Calculated properties

With optB88-vdW//rev-vdW-DF2, we obtain for the reaction H$_2$O* + I* → HI* + OH* on Ni/Si-terminated NiSi(010) (axes b < a < c) (remark: not checked against measurements) a reaction energy with each species adsorbed separately of 0.46 eV.
Calculations on the reaction ZrCp2Cl2* + AlCl2* → ZrCp2Cl* + AlCl3* on Al-terminated D023-ZrAl3(110) with r2SCAN+rVV10//rev-vdW-DF2 (remark: this method puts whole depositions too far uphill) yield a reaction energy with each species adsorbed separately of -0.50 eV.
Calculations on the reaction Ti(CH3CH(CH3)O)* → Ti(CH3C(CH3)O)* + H* on Si/Ti-terminated Ti5Si3(0001) with r2SCAN+rVV10//rev-vdW-DF2 (remark: this method puts whole depositions too far uphill; run without spin, with rev-vdW-DF2's change with spin added; the program warned about an electronic state) yield a reaction energy with each species adsorbed separately of -1.07 eV.
With r2SCAN+rVV10//rev-vdW-DF2, we obtain for the elementary step OCHCHCO* + * → OCCHCO* + H* on Rh(100) (remark: not checked against measurements) a reaction energy with each species adsorbed separately of 0.24 eV.
With HSE06-D3(BJ)//r2SCAN+rVV10 with a CCSD(T) cluster correction, we obtain for the etch step (*N)2(*NH)Si(OH) + HCl(g) → (*N)2(*NH)SiCl + H2O(g) (HCl replacing OH) on (0001) surface of β-Si$_3$N$_4$ terminated by NH$_2$ (6.0 nm⁻²) and NH (6.0 nm⁻²) (periodic slab with a lateral area of 1.50 nm²) (remark: not checked against measurements) a relative energy of the separated products (separated reactants = 0) of 0.31 eV, an energy of reaction from infinitely separated reactants to surface-bound products prior to desorption of -0.10 eV and an E$_{des}$ of the gaseous product of 0.41 eV.
With HSE06-D3(BJ)//r2SCAN+rVV10, we obtain for the reaction TaCl5 → TaCl4* + Cl* (dissociative adsorption) on Si(100)-p(2×2) buckled-dimer surface, adsorbate-free (periodic cell with a 1.18 nm² cross section) (remark: not checked against measurements; its electronic state is in doubt) a reaction energy ΔE$_r$ with respect to the isolated reactants of -2.67 eV.
With HSE06-D3(BJ)//r2SCAN+rVV10, we obtain for the reaction C2H5* + H* → C2H6(g) (recombinative desorption) at the two atoms of one dimer (Ga-C2H5 and As-H) on otherwise clean GaAs(001)–c(4 × 4)-α (central member of a block of dimers, supercell area 1.28 nm²) (remark: not checked against measurements; the surface rearranged as it relaxed) an E$_{rxn}$ to fully separated products of -0.11 eV, an energy change of reaction up to the adsorbed products of -0.44 eV and a ΔE$_{des}$ of the gaseous product of 0.34 eV.
Calculations on the elementary step CH$_3$I* + * → CH$_3$* + I* on Pt(111) with r2SCAN+rVV10//rev-vdW-DF2 (remark: not checked against measurements) yield a reaction energy with each species adsorbed separately of -1.53 eV.
With r2SCAN+rVV10//rev-vdW-DF2, we obtain for *CHCHCHCHC → *CCHCHCHC + *H on Mo$_5$Si$_3$(110) (Si-terminated) (remark: not checked against measurements) a reaction energy with each species adsorbed separately of -0.46 eV.
With optB88-vdW//rev-vdW-DF2, we obtain for the splitting of surface-bound PH into adsorbed hydrogen and phosphorus atoms on Al-terminated NiAl(100) (remark: not checked against measurements) a reaction energy with each species adsorbed separately of -0.68 eV.
With RPBE//rev-vdW-DF2, we obtain for the reaction Hf(HN(CH3)2)(N(CH3)2)3(NH)* → Hf(N(CH3)2)3(NH)* + HN(CH3)2* on Hf/N-terminated HfN(100) (remark: this method puts whole depositions too far uphill) a reaction energy with each species adsorbed separately of -0.98 eV.
Calculations on the reaction Si-O + HBr → Si-Br + H-O of one molecule with one Si-O bond in borophosphosilicate glass (Si$_{28}$B$_6$P$_4$O$_{75}$, B:P:Si = 3:2:14) (at one 1.62 Å bond selected for a low transition-state energy, attacked Si coordinated by 4 O, leaving O by 1 B and 1 Si, Si–O–B angle 123°) with r2SCAN on r2SCAN+rVV10 geometries (remark: the same calculation in r2SCAN+rVV10 missed its lab check on reaction energies; the glass is a bond-switching model; other bonds change too) yield a Δ$_r$E relative to the infinitely separated molecule and glass, negative if exoergic of 0.89 eV.
Calculations on the decomposition of SiBr$_2$Cl* to SiBrCl* and Br* on the Sc/Si-terminated (010) surface of ScSi indexed with c < a < b with RPBE//rev-vdW-DF2 (remark: not checked against measurements) yield a reaction energy with each species adsorbed separately of -1.23 eV.
Calculations on MoO$_2$I$_2$* + BH$_2$* → MoO$_2$I* + BH$_2$I* on Mo(111) with optB88-vdW//rev-vdW-DF2 (remark: this method puts whole depositions too far uphill; a bond is so stretched that an adsorbate may be little more than its pieces; a pose with a barely broken bond is lower) yield a reaction energy with each species adsorbed separately of 3.48 eV.
Calculations on SiF$_2$I* → SiFI* + F* on Co/Si-terminated CoSi$_2$(110) with r2SCAN+rVV10//rev-vdW-DF2 (remark: not checked against measurements) yield a reaction energy with each species adsorbed separately of 0.55 eV.
Calculations on the reaction Si2H6* + I* → SiH3SiH2* + HI* on Si-terminated tetragonal MoSi2(112) precovered with 5.6 I per nm² (1.24 nm² cell) with optB88-vdW//rev-vdW-DF2 (remark: not checked against measurements; the surface itself rearranges; the layer rearranges into a higher form than its reference, and a lower one may exist; the search may have missed a lower arrangement of the layer) yield a reaction energy with each species adsorbed separately of 0.57 eV.